cubic Zn4SO3 [P-43m] / PET-OMAD-S+D3(BJ) (machine-learned potential) / VRH shear modulus G 29.88 GPa / VRH-averaged elastic modulus E 83.12 GPa / mixing energy relative to ZnO and ZnS in the F-43m structure 66.77 meV per atom / ν_VRH 0.391 / polycrystalline longitudinal sound velocity 5.552 km/s / speed of sound (shear waves, polycrystal) 2.350 km/s
Ba4F4ICl3 [I4mm] / SevenNet-l3i5 (machine-learned potential) / VRH shear modulus G 12.07 GPa / VRH-averaged elastic modulus E 31.93 GPa / highest Gamma-point phonon wavenumber of the calculated cell 268.1 cm⁻¹ / mixing energy relative to BaFI and BaFCl in the P4/nmm structure 21.82 meV per atom / ν_VRH 0.323 / polycrystalline longitudinal sound velocity 3.186 km/s